Computed values

r2SCAN run on CdBeS2 (space group Pmc2_1), calculated at 300 K finished: upper cut-off frequency enclosing 50% of the integrated spectral thermal conductivity κ(ω) = 42 cm⁻¹, upper cut-off frequency enclosing 90% of the integrated spectral thermal conductivity κ(ω) = 163 cm⁻¹
r²SCAN+U run on YBiNi2O6 (space group R3), calculated at 600 K finished: upper cut-off frequency enclosing 50% of the integrated spectral thermal conductivity κ(ω) = 56 cm⁻¹, upper cut-off frequency enclosing 90% of the integrated spectral thermal conductivity κ(ω) = 114 cm⁻¹
r2SCAN run on CuAu-ordered InGaP2 (space group P-4m2), at 600 K finished: upper cut-off frequency enclosing 50% of the integrated spectral thermal conductivity κ(ω) = 59 cm⁻¹, upper cut-off frequency enclosing 90% of the integrated spectral thermal conductivity κ(ω) = 103 cm⁻¹
r²SCAN+U run on Co2TeO6 (space group P42/mnm), at 300 K finished: upper cut-off frequency enclosing 50% of the integrated spectral thermal conductivity κ(ω) = 118 cm⁻¹, upper cut-off frequency enclosing 90% of the integrated spectral thermal conductivity κ(ω) = 251 cm⁻¹